Simulation summary

When inward migration of sulfur at the stepped (10-15) surface of ruthenium (θ_S = 1.0 atoms/nm², lowest surface minimum → lowest subsurface minimum ≤ 2.15 Å deep) is calculated with RPBE + harmonic transition-state theory on rescaled rev-vdW-DF2 geometries and vibrations (remark: not checked against measurements; the saddle leads to a state with a displaced host atom), the log10 of the rate constant in s⁻¹ (200 °C) is -36.2, the log10 of the rate constant in s⁻¹ (300 °C) is -27.8 and the log10 of the rate constant in s⁻¹ (400 °C) is -21.8. We ran RPBE on r²SCAN geometries on vacancy-mediated migration of vanadium in hexagonal Ti2AlN (space group P6_3/mmc) (on the Al sublattice, in a pair with one Al vacancy) (remark: the same calculation in r2SCAN missed its lab check; an upper bound) and found that its activation energy of diffusion at a fixed vacancy concentration is 0.85 eV.